First-principles data

## MgCdZnO3 (P21)
r2SCAN results
calculated density: 5.29 g/cm^3
energy above the convex hull of competing phases: 59 meV/atom
atomization energy per atom: 4.03 eV per atom

## scheelite-type ZrSiO4
r2SCAN results
calculated density: 5.15 g/cm^3
atomization energy per atom: 6.97 eV per atom
observed: density = 5.19 g/cm³ (scheelite type)

## SiSb4 (P-3m1, trigonal)
r2SCAN+rVV10 results
calculated density: 5.96 g/cm^3
energy above the convex hull of competing phases: 56 meV/atom
atomization energy per atom: 3.14 eV per atom
DOS at the Fermi level: 0.16 per eV per atom

## α-AgF2
r2SCAN results
calculated density: 5.80 g/cm^3
energy above the convex hull of competing phases: -67 meV/atom
atomization energy per atom: 2.85 eV per atom
observed: density = 5.942 g/cm³ (293 K)

## VAu2N (Pm, monoclinic)
r2SCAN results
calculated density: 14.56 g/cm^3
energy above the convex hull of competing phases: 54 meV/atom
atomization energy per atom: 4.70 eV per atom
DOS at the Fermi level: 0.22 per eV per atom

## CaSc2Ni (Pmc2_1, orthorhombic)
r2SCAN results
calculated density: 3.14 g/cm^3
energy above the convex hull of competing phases: 70 meV/atom
atomization energy per atom: 3.88 eV per atom
DOS at the Fermi level: 0.81 per eV per atom

## Co3MnSe4 (Pmn2_1, orthorhombic)
r2SCAN+rVV10 results
calculated density: 5.21 g/cm^3
energy above the convex hull of competing phases: 53 meV/atom
atomization energy per atom: 4.06 eV per atom

## CsAs2Cl7 (Pnma, orthorhombic)
r2SCAN results
calculated density: 2.75 g/cm^3
energy above the convex hull of competing phases: 38 meV/atom
atomization energy per atom: 2.68 eV per atom

## Co2FeSbO6 (R3, rhombohedral)
r2SCAN+U results
calculated density: 6.02 g/cm^3
energy above the convex hull of competing phases: 29 meV/atom

## CaMnTiN3 (C2/m, monoclinic)
r2SCAN results
calculated density: 4.43 g/cm^3
energy above the convex hull of competing phases: -11 meV/atom
atomization energy per atom: 5.36 eV per atom

## ZrNbO4 (C2/c, monoclinic)
r2SCAN results
calculated density: 6.07 g/cm^3
energy above the convex hull of competing phases: 79 meV/atom
atomization energy per atom: 7.10 eV per atom

## InSiS (R-3m, rhombohedral)
r2SCAN+rVV10 results
calculated density: 4.15 g/cm^3
energy above the convex hull of competing phases: 136 meV/atom
atomization energy per atom: 3.85 eV per atom
DOS at the Fermi level: 0.17 per eV per atom